Calculated properties

Compound, Space group, System, Theory, Remark, Result
tetragonal Pb2ZrTiO6, P4mm, "neutral O monovacancy (V_O) (next to 2 Ti), 30-site supercell", DFT (r2SCAN), -, average outward relaxation of the first-neighbor shell around the defect 0.164 Å; greatest distance moved by any host atom 0.274 Å
tetragonal Ir8Ni (100) surface, I4/mmm, 8.1 Å thick layer, N12, -, surface energy σ 3.12 J/m²
tetragonal CsLiI2 (001) surface, P4/nmm, 10.5 Å thick layer, rev-vdW-DF2, -, ionization potential (IP) 5.23 eV
alpha-Sr2VO4 (001) surface, -, 18.9 Å thick layer, DFT (r2SCAN), -, DOS within ~0.2 eV of EF 0.324 states/eV per atom; near-EF spin polarization 98.06 %; largest atomic spin magnetic moment 1.017 Bohr magnetons
gahnite (ZnAl2O4), -, "Ca substitutional on Zn (Ca_Zn), 1-in-8 replacement", AM05, doubtful: it includes the strain energy of another functional's geometry, substitution energy -2.05 eV
CoPdNi3, R3m, -, BEEF-vdW, -, magnetization M 0.78 μ_B/atom
NiTeO4, Imma, "(110) surface, 6.4 Å film", HISS, not the ground state, largest atomic spin magnetic moment 1.067 Bohr magnetons
Sr4Ag, I4/m, "(001) surface, 8.1 Å film", PET-OMat-S (machine-learned potential), -, surface energy σ 0.39 J/m²
monoclinic Pt3TeS5, Cm, -, r2SCAN+D3(BJ), -, S–neighbour distance averaged over the 3 closest atoms 2.407 Å
tetragonal Na2CrO4 (100) surface, I-42m, 5.5 Å thick layer, WC, -, electron affinity 2.88 eV
orthorhombic SrMgGe3, Cmcm, -, DFT (LDA), -, calculated Eg 0.00 eV
monoclinic Ge2Si7C3, Cm, -, DFT (r2SCAN), -, DOS within ~0.4 eV of EF 0.097 states/eV per atom
WCu4Al3, P4/mmm, "(110) surface, 7.8 Å film", PET-OMat-S (machine-learned potential), -, surface energy σ 1.42 J/m²
monoclinic Sb5Se5S2 (100) surface, C2/m, 19.7 Å thick layer, DFT (LDA), -, DOS within ~0.2 eV of EF 0.316 states/eV per atom
monoclinic InAuAs2 (010) surface, C2/m, 5.5 Å thick layer, MACE-MPA-0 (machine-learned potential), -, surface energy σ 0.50 J/m²
monoclinic Fe3Pt4PdNi4, Pm, -, AM05, -, DOS within ~0.4 eV of EF 1.007 states/eV per atom; near-EF spin polarization -53.34 %; largest atomic spin magnetic moment 3.059 Bohr magnetons
ZrPd2Cu, Pmmn, -, r2SCAN+SOC, -, calculated Eg 0.00 eV
trigonal PtNi3Cu2Al4 (11-20) surface, P3m1, 8.0 Å thick layer, HISS, -, DOS within ~0.2 eV of EF 0.343 states/eV per atom
trigonal Hf2TaS4Se2, P3m1, "neutral S monovacancy (V_S) (site 2 of 4), pure-element reservoirs, 36-atom supercell", rVV10, -, defect formation energy 2.93 eV
triclinic InGa2BNP3, P1, -, PBEsol+D3(BJ), doubtful: it includes the strain energy of another functional's geometry, mixing energy relative to Ga3BNP3 and In3BNP3 in the Cm structure 26.86 meV atom⁻¹
RbAuS2, Cmcm, "(100) surface, 11.4 Å film", hybrid DFT (HSE06), -, ionization potential (IP) 4.87 eV
Co6Ga5Al, Cmmm, "(010) surface, 12.0 Å film", DFT (PBEsol), -, DOS within ~0.2 eV of EF 0.547 states/eV per atom
tetragonal Ce2Pd2Cd, P4/mbm, -, DFT (PBEsol), -, DOS within ~0.2 eV of EF 2.826 states/eV per atom; near-EF spin polarization 54.62 %; largest atomic spin magnetic moment 0.478 Bohr magnetons
Sc6In2N, Fm-3m, "neutral Kr interstitial, 36-atom cell", BEEF-vdW, -, DOS within ~0.4 eV of EF 0.841 states/eV per atom
tetragonal Mg2AgInS4, I-42m, "Sb substitutional on Mg (Sb_Mg), 1-in-10 replacement", hybrid DFT (HSE06), "doubtful: the moment doesn't fit the electron count, so bands are partly filled on this k-mesh", calculated largest spacing between adjacent energy levels near the Fermi level 2.206 eV; calculated E_gap (HOMO-LUMO) 0.000 eV; total spin magnetic moment of the cell 0.750 Bohr magnetons; largest atomic spin magnetic moment 0.223 Bohr magnetons
monoclinic ZrF4 (001) surface, P2_1/c, 11.5 Å thick layer, hybrid DFT (HSE06), -, average distance from each atom to its closest neighbor 2.014 Å; slab thickness between the outermost nuclei 12.27 Å; minimum atomic pair distance r_min 1.872 Å
monoclinic LaBiO4 (001) surface, C2/c, 4.1 Å thick layer, r2SCAN+D3(BJ)-ATM, -, calculated Eg 1.64 eV
trigonal Hf2ZrS3Se3, P31m, "2D form, 1-layer", DFT (r2SCAN), doubtful, ionization potential (IP) 6.17 eV
rhombohedral La8As3P3N, R-3m, -, DFT (LDA), -, DOS within ~0.4 eV of EF 0.540 states/eV per atom
tetragonal Rh2CuSi, P4/mmm, "In substitutional on Si (In_Si), 1-in-8 replacement", HSEsol, -, DOS within ~0.4 eV of EF 0.307 states/eV per atom
trigonal RuI3, P-31m, "2D form, number of layers: 2", r2SCAN+D3(BJ), -, DOS within ~0.2 eV of EF 0.737 states/eV per atom; near-EF spin polarization -85.77 %; largest atomic spin magnetic moment 0.661 Bohr magnetons
Pd4CuIn3, P4/mmm, "Pt substituting for Pd (8-fold site), 1 in 16", DFT (r2SCAN), -, DOS within ~0.4 eV of EF 0.314 states/eV per atom